First-principles data

Te(SiMe3)2 adsorbed on bare Cu(111) (coverage 0.67 per nm², intact) was studied in rev-vdW-DF2, where its shortest adsorbate–surface Te–Cu distance equals 2.71 angstrom.